Crystal & System & Method & Remark & O 1s binding energy shift without final-state effects, relative to the O average in the defect-free film [eV] & Initial-state contribution to the O 1s binding energy shift, referenced to the same atom with no defect present [eV] \\
\hline
low-density non-crystalline InGaZnO$_{4}$ (mass density 5.53 g/cm³) & O atom (bonded to 1 In, 1 Ga and 1 Zn; 3.22 Å from the defect) at an O vacancy holding one H (charge -1; as H on metal; the missing O was bonded to 1 In, 1 Ga and 1 Zn; nearest metals Zn at 1.8 Å, In at 2.4 Å, Ga at 2.8 Å, In at 2.9 Å and Zn at 3.0 Å) & DFT (r2SCAN) & not checked against measurements; a learned potential made the glass; metals trap two of the electrons, and in HSE06 such forms are almost never as stable as charge +1; includes a lasting rearrangement of the glass; without the cell's charged background, about 0.2 eV higher per unit of positive charge; with the core hole its sign may differ & -0.09 & -0.02 \\